Task: estimate the r2SCAN meta-GGA result for the (101) surface of Mg2Pt4Pd2B [I4/mmm] (18.6 Å film).
Answer: work function 4.93 eV

Task: estimate the vdW-DF-C09 result for a film, in (101) orientation, of Mn$_{3}$N$_{2}$ (manganese(II) nitride) (around 11 angstroms thick, outermost manganese swapped out for iron).
Answer: work function 4.75 eV

Task: estimate the HSE06 hybrid DFT result for the (110) facet of Sn$_{3}$AsTe$_{2}$ [I4/mmm] (film thickness 9.1 Å).
Answer: work function 4.66 eV

Task: estimate the TM result for the (100) facet of HfAuAg [P4/nmm] (film thickness 8.6 Å).
Answer: work function 3.79 eV

Q: What does DFT (PBEsol) give for the (11$\bar{2}$0) facet of LaAg$_{2}$Zn [R$\bar{3}$m] (film thickness 9.1 Å)?
A: The work function is 3.74 eV.

Q: What does SCAN+rVV10 give for the (101) facet of AuAg$_{5}$ [P4/mmm] (film thickness 11.2 Å)?
A: The work function is 4.42 eV.

Q: What does r2SCAN meta-GGA give for a film, in (001) orientation, of Ni$_{4}$Au$_{2}$Si$_{7}$ (around 8 angstroms thick, outermost nickel swapped out for palladium)?
A: The work function is 4.95 eV.

Task: estimate the r2SCAN meta-GGA result for the (101) facet of γ-zirconium monohydride [P4$_{2}$/mmc] (film thickness 5.4 Å).
Answer: work function 3.91 eV

Task: estimate the HSE06 hybrid DFT result for the (001) surface of Mn3P [Cmcm] (3.4 Å film) (remark: not the ground state).
Answer: work function 3.57 eV

Q: What does DFT-LDA give for the (100) facet of Ag$_{3}$Cu [P4/nmm] (film thickness 7.1 Å)?
A: The work function is 4.40 eV.

Task: estimate the HSE06 hybrid DFT result for the (010) facet of NbW$_{3}$Mo [Fmm2] (film thickness 9.0 Å).
Answer: work function 4.78 eV

Task: estimate the vdW-DF result for the (11-20) surface of Na2TaVSe4 [P-6m2] (8.6 Å film).
Answer: work function 4.04 eV

Task: estimate the vdW-DF3-opt2 result for the (110) facet of Ru$_{2}$NiCu [P4/mmm] (film thickness 5.4 Å).
Answer: work function 5.13 eV

Q: What does MS-PBEl give for the (11-20) surface of SrMgNiGa [R3m] (8.5 Å film)?
A: The work function is 3.13 eV.

Task: estimate the r2SCAN meta-GGA result for a film, in (100) orientation, of W$_{2}$RuNi (~8 Å thick ({110} of the parent tetragonal lattice), outermost Ni replaced by Ir).
Answer: work function 4.89 eV

Task: estimate the DFT (PBEsol) result for the (100) facet of WRhPt [Imm2] (film thickness 4.1 Å).
Answer: work function 4.74 eV

Task: estimate the HSE06 hybrid DFT result for the (100) facet of LuZnSn$_{2}$ [P4/nmm] (film thickness 4.3 Å).
Answer: work function 4.09 eV

Task: estimate the AM05 result for the (10$\bar{1}$0) facet of PdNiSn$_{2}$ [P$\bar{3}$m1] (film thickness 6.9 Å).
Answer: work function 4.03 eV

Q: What does r2SCAN+SOC give for the (10$\bar{1}$0) facet of Zr$_{3}$Rh$_{2}$PdAl$_{3}$ [P$\bar{6}$2m] (film thickness 6.2 Å)?
A: The work function is 3.70 eV.

Task: estimate the r2SCAN meta-GGA result for the (001) facet of Au$_{8}$Sn [I4/mmm] (film thickness 8.2 Å).
Answer: work function 4.92 eV

Q: What does r2SCAN meta-GGA give for the (110) facet of TiNb$_{2}$Mo [Fm$\bar{3}$m] (film thickness 9.1 Å)?
A: The work function is 4.45 eV.

Q: What does PBEsol+SOC give for the (110) facet of ZrAu$_{2}$Ga [Fm$\bar{3}$m] (film thickness 4.6 Å)?
A: The work function is 4.45 eV.

Task: estimate the GAM result for a film, in (110) orientation, of ScPt (around 14 angstroms thick, outermost platinum swapped out for palladium).
Answer: work function 3.49 eV

Task: estimate the r2SCAN+D3(BJ) result for the (100) surface of Pd8InAl2 [C2/m] (19.3 Å film).
Answer: work function 4.50 eV

Q: What does rev-vdW-DF2 give for the (100) surface of CaZn2AlSi [I-4m2] (10.0 Å film)?
A: The work function is 4.03 eV.

Q: What does r2SCAN meta-GGA give for the (100) surface of NbPt [Pmma] (4.6 Å film)?
A: The work function is 4.62 eV.

Task: estimate the optB88-vdW result for the (010) surface of Y3Pt2PdIn2Sn [Amm2] (19.9 Å film).
Answer: work function 3.26 eV

Task: estimate the DFT (PBEsol) result for a (0001) film of MgGa2 (about 10 Å thick, with Sn for the outermost Ga) (remark: doubtful).
Answer: work function 4.52 eV

Task: estimate the r2SCAN+D3(BJ)-ATM result for the (100) surface of Sc5Sb4S [I4/mmm] (8.1 Å film).
Answer: work function 3.95 eV

Task: estimate the DFT (PBEsol) result for a film, in (11$\bar{2}$0) orientation, of TaMo$_{2}$C (film thickness ~8 Å, plane indexed on the ordered lattice).
Answer: work function 4.01 eV

Task: estimate the DFT (PBEsol) result for the (111) surface of MnSb2 [Pa-3] (3.7 Å film) (remark: doubtful).
Answer: work function 4.39 eV

Q: What does HSEsol give for the (110) surface of Hf2MoRu [P4/mmm] (4.6 Å film)?
A: The work function is 3.96 eV.